We ran DFT-LDA on Ge,Ti-codoped polar orthorhombic ZrO2 (Pca2₁) with 3.12% Ge and 3.12% Ti on the cation sites (zero stress, single Zr30GeTiO64 SQS, lowest-energy unconstrained switching path found, 32 f.u. reversed) (remark: not checked against measurements) and found that its ferroelectric switching barrier is 14.5 meV per formula unit.

When NbOI2-structured NbOI2 in the monolayer limit (strain of +4% along the metal-oxygen chains, halogen-bridged lattice constant held, relaxed from polar initial positions) is calculated with HSE06 on r2SCAN+rVV10 geometries (remark: not checked against measurements), the valence band maximum relative to the vacuum above (at X) is -5.936 eV and the conduction band minimum at Y relative to the top vacuum level is -3.816 eV.

When a Ga atom (bonded to 5 O at 1.84 to 2.07 Å) in amorphous indium gallium oxide with an atomic In:Ga ratio of 1:5 (pristine, quenched model 6) is calculated with HSE06 on r2SCAN geometries (remark: such values missed their lab check; a learned potential made the glass), the C_Q (e²qQ/h) of ⁷¹Ga is -15.0 MHz.

When the reaction O(surface) + 1/2 S2(g) → S(surface) + 1/2 O2(g) on rearranged form of bare monoclinic ZrO2(001), after replacing 5.6 O per nm² by S (1.07 nm^2 surface supercell) is calculated with r2SCAN+rVV10 (remark: not checked against measurements; a rebuilt layer, which a real surface needn't reach), the mean reaction energy between zero coverage and this coverage is 1.57 eV.

When the etch reaction ZnF2(s) + Hacnac(g) → ZnF(acnac)(g) + HF(g) (acnac = 4-iminopent-2-en-2-olate) of bulk ZnF2 [P42/mnm] is calculated with HSE06-D3(BJ)//r2SCAN+rVV10 (remark: only r2SCAN+rVV10 has a lab check's verdict), the overall reaction energy, normalised to the number of atoms removed is 1.97 eV.

When La on Hf's site next to interstitial Cu in monoclinic HfO2 [P21/c] (charge -2, atom: O with 1 Cu at 2.00 Å, 2 Hf at 2.07 to 2.13 Å, 1 La at 2.43 Å and 1 O at 2.59 Å, 2.0 Å from the defect) is calculated with PBEsol ΔSCF on r2SCAN geometries (remark: such values missed their lab check), the O 1s core-level shift relative to the same site in the perfect crystal is -0.85 eV and the O 1s core-level shift with respect to the site-averaged pristine bulk value is -1.09 eV.

When AlN in the flat-layer P6_3/mmc-type hexagonal structure (planarity imposed), with Ca on 8.33% and Zr on 8.33% of cation sites (epitaxially strained to the (0001) plane of the wurtzite phase at +1% biaxial strain, single Al40Ca4Zr4N48 SQS) is calculated with DFT-LDA (remark: not checked against measurements), the ΔE relative to the wurtzite film is 256.6 meV per formula unit.

When a shorted capacitor of polar (Pca21) Hf0.5Zr0.5O2 (111) between Pt(111) electrodes (6 cation planes thick, ordered alloy, fcc Pt strained to fit the film, abrupt single-domain model, polarization counted from cubic fluorite, with 1 O added for each outermost cation at its top interface, polarized toward the top interface, at the interface that the polarization points away from) is calculated with r2SCAN+rVV10 (remark: not checked against measurements; an electrode reconstructed), the N_contacts/A for Zr(film)–Pt(electrode) is 8.8 per nm², the length of the shortest contact between zirconium in the film and platinum in the electrode is 3.11 angstrom and the ⟨d⟩ of Zr(film)–Pt(electrode) contacts is 3.33 angstrom.

When F on O's site next to a vacancy of O in hexagonal La2O3 [P-3m1] (charge -1, spin 1, on the O site with 6 La at a mean 2.73 Å and the O site with 4 La at a mean 2.39 Å, about Cs symmetry, nucleus: La with 7 O at 2.36 to 2.78 Å, 5.37 Å from the atom with the most spin, mean of 2 alike) is calculated with HSE (remark: hardly checked against measurements for such a metal; the orbital term is left out, and may be large; the isotropic part lacks core polarization), the A_iso(¹³⁹La) is -7.44 MHz and the anisotropic HF constant b of ¹³⁹La (defined by A∥ = a + 2b) is 0.62 MHz.

When diffusion of the pair of substitutional Sb and a vacancy on Si sites along the (131) twin boundary in C54 TiSi2 (taking a as the shortest and c as the longest cell axis) is calculated with r²SCAN (remark: not checked against measurements), the segregation energy referenced to the identical defect in bulk TiSi2 (negative values favor segregation) is -1.35 eV.

We ran GGA-PBEsol on wurtzite GaN with Ca on 4.17% of the cation sites and Ge on 4.17% of the cation sites (stress-free, one quasi-random Ga44Ca2Ge2N48 cell) (remark: not checked against measurements) and found that its clamped static relative permittivity perpendicular to the c axis is 10.34 and its clamped static relative permittivity along the c axis is 11.41.

When an O atom (bonded to 2 In and 1 Zn at 1.91 to 2.15 Å) in a-InGaZnO (In:Ga:Zn = 2:1:2) (pristine, quenched model 7) is calculated with HSE06 on r2SCAN geometries (remark: such values missed their lab check; a learned potential made the glass), the ¹⁷O quadrupole coupling constant (C_Q) is -5.45 MHz.

When the reaction Ni(EtCp)2(g) + 7 N2H4(g) → Ni(s) + 14 HCN(g) + 16 H2(g) is calculated with RPBE//rev-vdW-DF2 (remark: this method missed its lab check, putting depositions too far uphill), the reaction energy (electronic) is 13.71 eV, the ΔG at 200 °C with each gas at 1 bar is -5.34 eV, the ΔG at 300 °C with each gas at 1 bar is -8.39 eV and the ΔG at 400 °C with each gas at 1 bar is -11.49 eV.

When one O2 molecule on free-standing graphene with a six-atom pore (one ring) is calculated with r2SCAN+rVV10 (remark: r2SCAN+rVV10 missed its lab check on the few such cases measured; the molecule can also react with the sheet), the adsorption energy E_ads in the physisorbed state (negative when bound) is -0.166 eV.

When the gas-phase silylation PtCl2(CO)2 + SiHCl3 → Pt(SiCl3)Cl(CO)2 + HCl is calculated with transition-state theory with Eckart tunneling on r2SCAN-D4//ωB97X-D3(BJ) (remark: not checked against measurements; a lower saddle may exist), the base-10 logarithm of the limiting high-pressure rate constant k∞ in cm³ molecule⁻¹ s⁻¹ at 100 °C is -32.0, the base-10 logarithm of the limiting high-pressure rate constant k∞ in cm³ molecule⁻¹ s⁻¹ at 200 °C is -28.4, the base-10 logarithm of the limiting high-pressure rate constant k∞ in cm³ molecule⁻¹ s⁻¹ at 300 °C is -26.1 and the base-10 logarithm of the limiting high-pressure rate constant k∞ in cm³ molecule⁻¹ s⁻¹ at 400 °C is -24.5.

When tetragonal (P42/nmc) ZrO2 with Eu on 6.25% of the cation sites and compensating vacancies on 1.56% of the O sites (stress-free, one quasi-random Zr30Eu2O63 cell) is calculated with HSE (remark: not checked against measurements), the mean optical dielectric constant is 4.69.

We ran r2SCAN+rVV10//rev-vdW-DF2 on the decomposition of surface-bound Ir(CH2CHCH2)3 to surface-bound Ir(CH2CHCH2)2(CH2CCH2) and H on Ir(111) with 7.4 coadsorbed O atoms per nm² (cell cross-section 1.61 nm^2) (remark: the same calculation in rev-vdW-DF2 missed its lab check on clean surfaces' barriers; the barrier may be far too high, as the path may not begin at the reactant's lowest pose; any barrier to entering the layer is left out) and found that its energy of the activated complex relative to the reactant in the gas phase is -0.95 eV.

We ran PBEsol on HSE06 geometries on a strontium substitutional on gallium in beta-gallium sesquioxide [#12] (charge +2, spin 3/2, on the Ga site with 6 O at a mean 2.00 Å, about Cs symmetry, nucleus: O with 3 Ga at 1.87 to 2.09 Å, 2.33 Å from the atom with the most spin, mean of 2 alike) (remark: a lower, rearranged state exists; a state with opposed spins is lower; the ground state is unsure) and found that its isotropic ¹⁷O HFCC is -17.1 MHz, its anisotropic ¹⁷O hyperfine coupling constant b (A∥ = a + 2b) is -18.9 MHz, its CQ(¹⁷O) is -3.24 MHz and its N↑ − N↓ in the atom's Voronoi cell is 0.366 electrons.

When the short-circuited Mo(110)/Pca2_1-HfO2(001)/Mo(110) heterostructure (8 cation planes thick, bcc Mo strained to fit the film, abrupt single-domain model, polarization counted from cubic fluorite, with 1/2 O added and 1/2 H added for each outermost cation at its top interface, at the top electrode) is calculated with PBEsol on r2SCAN+rVV10 geometries (remark: the same calculation in r2SCAN+rVV10 missed its lab check; includes any change in the interface's bonding), the n-type Schottky barrier for P away from the electrode relative to P toward it is 0.15 eV.

We ran r2SCAN+rVV10 on a free-standing (110) film of 10 cation layers cut from zinc blende (F-43m) ZnO (indexed on a 4.5 × 4.5 × 4.5 Å cell, 2×2 cell, with 6 H2O taken up on each face per 58 Å² cell) (remark: not checked against measurements) and found that its vertical distance from cation layer 1 to cation layer 2, counted from the surface and averaged over the upper and lower faces is 1.861 angstrom, its vertical distance from cation layer 2 to cation layer 3, counted from the surface and averaged over the upper and lower faces is 1.514 angstrom, its vertical distance from cation layer 3 to cation layer 4, counted from the surface and averaged over the upper and lower faces is 1.650 angstrom, its vertical distance from cation layer 4 to cation layer 5, counted from the surface and averaged over the upper and lower faces is 1.580 angstrom and its vertical distance from cation layer 5 to cation layer 6, counted from the surface and averaged over the upper and lower faces is 1.628 angstrom.

When a palladium substitutional on aluminum in 2H-aluminium nitride (charge -1, spin 1, about Cs symmetry, nucleus: Al with 4 N at 1.84 to 1.90 Å, 3.17 Å from the atom with the most spin, mean of 2 alike) is calculated with HSE (remark: the isotropic part lacks core polarization), the ²⁷Al principal hyperfine constant Aii (smallest in magnitude) is -4.44 MHz, the intermediate-magnitude principal component of A(²⁷Al) is -5.30 MHz and the ²⁷Al principal hyperfine constant Aii (largest in magnitude) is -5.80 MHz.

We ran r2SCAN with half a core hole on an O atom (neighbours Ga at 1.84 Å (which has 4 O), Zn at 1.93 Å (4 O), In at 2.21 Å (6 O); 3.0 Å from the defect) at an O vacancy (charge +2; the missing O was bonded to 1 Ga and 3 Zn; nearest metals Zn at 2.0 Å, Zn at 2.0 Å, Ga at 2.2 Å, Zn at 2.8 Å and Ga at 3.0 Å) in a-InGaZnO (In:Ga:Zn = 1:3:6) (broadening of 1 eV, energy axis shifted so the ZnO peak matches experiment) (remark: not checked against measurements; a learned potential made the glass; includes a lasting rearrangement of the glass) and found that its σ_peak (O K-edge absorption, 1st of 3 peaks) is 0.94 Mb, its σ_peak (O K-edge, 2nd of 3 peaks) is 1.02 Mb and its oxygen K-edge X-ray absorption cross section at peak 3 of 3 is 0.54 Mb.

We ran r2SCAN with HSE06 band edges on an iron substitutional on aluminum in ordered Ga0.875Al0.125As [#216] (alloy with ordered site occupancies, growth conditions best suited to forming the defect, μ_Fe − μ_Fe(elemental) = -0.04 eV, μ_Al − μ_Al(elemental) = -1.07 eV) (remark: the defect may not keep this charge in a larger cell; not checked against measurements) and found that its defect formation energy at the valence band maximum (q = +1) is 0.96 eV.

We ran r²SCAN on an O atom (neighbours Ga at 1.82 Å (which has 5 O), Ga at 1.85 Å (4 O), In at 2.47 Å (6 O); 2.35 Å from the defect) at an O vacancy with one H 2.8 Å away (charge -1; as H on metal; the missing O was bonded to 3 In; the metals nearest to the vacant site are In at 1.6 Å, In at 1.8 Å, In at 2.3 Å, In at 3.2 Å and Ga at 3.6 Å) in a-InGaZnO (In:Ga:Zn = 3:1:1) (remark: not checked against measurements; a learned potential made the glass; it may ionize in a larger cell; metals trap two of the electrons, and in HSE06 such forms are almost never as stable as charge +1; without the cell's charged background, about 0.2 eV higher per unit of positive charge; with the core hole its sign may differ) and found that its O 1s binding energy shift in the initial-state approximation, relative to the O mean in the pristine film is -0.29 eV and its initial-state oxygen 1s core-electron binding energy minus that of the same atom without the defect is -0.65 eV.

We ran PBEsol ΔSCF on HSE06 geometries on an added F atom (bonded to 2 Al at 1.83 to 1.98 Å with an angle of 134°; 0.1 Å into the amorphous Al2O3 from the interface) at an O vacancy with added 2 F (charge 0; 0.5 Å into the amorphous Al2O3 from the interface) in a stack of amorphous Al2O3 on amorphous InGaZnO4 (remark: atoms' shifts narrowly missed their lab check; one small model of the interface; includes a wider rearrangement of the stack; atoms move off their sites) and found that its core-level F 1s binding energy (on a scale that puts the mean O 1s line of the amorphous Al2O3 at 531 eV, calibrated to one measured line of each element) is 685.73 eV.

We ran LC-ωPBE-D3(BJ)/SMD//B3LYP-D4 with no outer waters on the aqueous conversion of [Zr(H3SiO4)2(H2O)6]²⁺ (dodecahedral, singlet, ligand bound by 2 O, protonated at O ×6) to [Zr(H3SiO4)2(H2O)4]²⁺ (octahedral, singlet, ligand bound by 2 O, protonated at O ×6) (balanced by liquid water; ligand, in any protonation state: silicate) (remark: not checked against measurements) and found that its standard free energy change ΔG° at 25 °C is -9.5 kJ mol⁻¹.

When a zinc substitutional on silicon in 4H-carborundum (4H phase, defect on the Si h site, charge state -1, 1 unpaired spin, without free-carrier scattering, orientationally averaged) is calculated with r2SCAN + T-matrix and Boltzmann transport (remark: this method missed its lab check on dopants that give free carriers; the defect's scattering is probably a little low; leaves out scattering by the defect's spin or reorientation; rough, as its electronic state depends on the k-points), the phononic thermal conductivity at 300 K with 1 × 10¹⁷ defects per cubic centimeter is 426 W m⁻¹ K⁻¹, the phonon thermal conductivity at 300 K and a defect density of 1 × 10¹⁸ cm⁻³ is 408 W m⁻¹ K⁻¹, the lattice thermal conductivity at 300 K for a defect concentration of 1 × 10¹⁹ cm⁻³ is 327 W m⁻¹ K⁻¹ and the κ_latt(300 K) at a defect concentration of 1×10²⁰ cm⁻³ is 180 W m⁻¹ K⁻¹.

We ran GGA-PBEsol on volume diffusion of zinc in rhodium (remark: the same calculation in r2SCAN missed its lab check) and found that its Em of the substitutional Zn–Rh vacancy pair is 1.82 eV.

When Cr at the coincidence heterointerface of Cu(111) on Si-terminated 3C-SiC(111) (solute replacing the most compressed Cu atom, one per 0.72 nm², 13:9 surface-cell coincidence, 13.9° rotation, strain on SiC -1.4% and -1.4%) is calculated with r²SCAN (remark: not checked against measurements; an idealized interface, with no sites tried inside the SiC), the segregation energy relative to a substitutional site in bulk Cu (negative = favorable segregation) is 0.05 eV.

When a tantalum substitutional on cadmium in zinc-blende cadmium(II) telluride (spin state with total moment 1 μB for defect charge +2 and 2 μB for defect charge +1) is calculated with HISS (remark: such values missed their lab check), the free-to-bound emission linewidth at 0 K (electron capture in charge state +2) is 0.16 eV.

We ran HSE06 on r2SCAN geometries on an In atom (bonded to 6 O at 2.11 to 2.37 Å) in amorphous In-Ga-Zn oxide (In:Ga:Zn = 3:2:1) (defect-free, quenched sample 6) (remark: such values missed their lab check, which had only other elements; a learned potential made the glass) and found that its ¹¹⁵In quadrupole coupling C_Q (eQV_zz/h) is 209 MHz.

When the oxidation of the Si–H bond in SiH2(OH)-H by peracetic acid in aqueous solution (3 more waters included explicitly, 1 mol dm⁻³ etchant, oxidation proceeds stepwise) is calculated with PBE0-D3(BJ)/SMD//B3LYP-D4 (remark: this method missed its lab check; in ωB97M-V/SMD it lies below a neighboring minimum, so is no barrier from that side), the Gibbs energy ΔG at 25 °C of transition state 2 (2 hydrogen transfers) referenced to infinitely separated reactants is 56.2 kJ mol⁻¹.